Calculated properties

LiCuB2Si2 (P-3m1) by PBE → average volume per atom 12.6 Å³/atom
Ge2BiSb3Te8 (Cm), at 1 GPa by PBEsol → average volume per atom 28.8 Å³/atom
W2MoO9 (Cmmm), +0.8% [001] uniaxial strain by PBE → average volume per atom 15.4 Å³/atom
ZnSnS2 (P4mm), at 1 GPa by rev-vdW-DF2 → average volume per atom 21.7 Å³/atom